At the rev-vdW-DF2 level, Bi(OtBu)3 adsorbed on bare Cu(111) (coverage 0.67 per nm², intact) shows a shortest bond from adsorbate Bi to surface Cu of 2.56 Å.